According to HSE06 (relaxed in HSE06), F_O in a-InGaZnO4 (O site with d(O–Zn) = 1.97 Å and d(O–In) = 2.06, 2.20, 2.21 Å in the defect-free cell) (remark: a learned potential made the glass; not checked against measurements; one site in one model; the ion has left its site, so it's more like an interstitial near a neutral vacancy) has a (+1/-1) defect level below the bottom of the conduction band of 0.06 eV.